DFT results

formula & space group & case & functional & result & measured \\
\hline
Zr2N2S & P-3m1 & +2% biaxial strain in the (0001) plane & DFT-PBE & hole mass (harmonic mean over directions) 0.435 m_e; energy relative to the unstrained cell 11.27 meV/atom; mean in-plane stress, positive in tension 5.908 GPa & - \\
CdTe & - & 4.5 GPa & LAK & hole mass (harmonic mean over directions) 0.231 m_e & CdTe (zincblende, F-43m) at ambient pressure: hole mass = 0.66 m_e (77 K) \\